DFT results

amorphous In-Ga-Zn oxide (In:Ga:Zn = 10:1:1), In atom (neighbours O at 2.08, 2.12, 2.14, 2.17 and 2.26 Å; nearest metal Zn at 2.92 Å; 2.4 Å from the defect) at an O vacancy (charge +2; the missing O was bonded to 4 In; nearest metals In at 2.1 Å, In at 2.4 Å, In at 2.4 Å, In at 2.7 Å and In at 3.6 Å); HSE06 ΔSCF on r2SCAN geometries (remark: not checked against measurements; a learned potential made the glass; without the cell's charged background, about 0.2 eV higher per unit of positive charge); XPS chemical shift ΔE$_{b}$ of the In 3d level relative to its mean in the defect-free film 0.20 eV
Sc on Al's site in a stack of amorphous Al2O3 between Mo(110) electrodes with 6.2 more O per nm², 2.4 Å from the electrode's outer plane at interface 1, at a site bonded to 5 O, 8.9×10¹³ per cm²; LAK (remark: one site in one model; only its sign was checked against measurements); ΔΦ$_{e}$, positive for increasing effective work function 0.05 eV
ordered Hf$_{0.5}$Zr$_{0.5}$O$_{2}$ (P2$_{1}$, monoclinic), point defect $\mathrm{Zn_{Hf}}$, an ordered alloy; HSE06 (remark: the host's gap may be too narrow); ε(2+/0) − E$_{v}$ 1.13 eV; E$_{c}$ − ε(2+/0) 4.60 eV
amorphous oxide of In and Ga in the atomic ratio 1:2, In atom (bonded to 6 O; to 5 O without the defect; 3.91 Å from the defect) at an O vacancy (charge +2; the missing O was bonded to 2 In and 1 Ga; nearest metals Ga at 2.2 Å, In at 2.5 Å, Ga at 2.5 Å, In at 2.9 Å and In at 3.5 Å); HSE06 on r2SCAN geometries (remark: such values missed their lab check, which had only other elements; a learned potential made the glass); ¹¹⁵In nuclear quadrupole coupling constant (C_Q) -114 MHz
BN (F-43m), interstitial B, charge +1, D2d symmetry, local vibrational mode: the highest of 2, mainly a stretch of B-B; r2SCAN; proportion of the vibrational mode's kinetic energy localised on the boron of the defect 0.48; proportion of the vibrational mode's kinetic energy localised on one boron atom 1.42 Å from the defect's boron 0.48; angle between ⟨100⟩ and the displacement of the defect B atom 4 deg
clean GaN(10$\bar{1}$0) surface, surface Ga atom (bonded to 3 N, and to O of the adsorbate; 0.1 Å below the adsorbate-free surface's top heavy atom; one of 2 alike) beside reacted H2O2 (split into HO2 (on Ga) and H (on N)), coverage 1.01 per nm²; r2SCAN on r2SCAN+rVV10 geometries (remark: other products may be lower); ground-state Bader charge of Ga 1.63 e; final-state Bader charge of Ga, including the core-hole charge 1.93 e; range of initial-state Ga 2p3/2 core-level shifts among like atoms (max − min) 0.07 eV
fluorinated wurtzite ZnO(10-10), with 11.9 F per nm², surface Zn atom (bonded to 2 O and F, and to F of the adsorbate; 2.6 Å below the adsorbate-free surface's top heavy atom) beside intact adsorbed MoF6, coverage 0.75 per nm²; r2SCAN on r2SCAN+rVV10 geometries (remark: the surface is metastable, as it has a lower form; partly dissociated, with a bond stretched by over 18%; at best metastable, as a reacted form is lower; a bond of the surface opens); ground-state Bader charge of Zn 1.36 e; final-state Bader charge of Zn, including the core-hole charge 1.96 e
SiO2 on Si(001) (model 2), Si dangling bond (backed by three Si, a centre of the Pb family) near the interface, 1.2 Å into the Si from interface 2, total charge 0, reaction: Si-H + NH3 → Si-NH2 + H2; HISS (remark: one path at one site in one model; the bonds that change differ from those named; the products have a lower arrangement; not checked against measurements); E$_{a}$,rev 0.78 eV; reaction energy (negative = exothermic) 1.43 eV